crystal  case  method  remark  log10 of the forward rate constant from the adsorbed state (s⁻¹) at 400 °C
amorphous SiO2 with 4.1 OH per nm²  reaction O-H* + MoO2Cl2 → O-MoO2Cl* + HCl at a full inhibitor layer of 1,2,4-triazole (bound by triazole + OH* → C2H2N3* + H2O; 3.4 per nm²), 1.45 nm² cell, gas at 10 Pa  transition-state theory on HSE06-D3(BJ)//r²SCAN+rVV10  not checked against measurements; one patch of a glass that a learned potential made; the slab has a lower form; with estimated vibrations  -7.2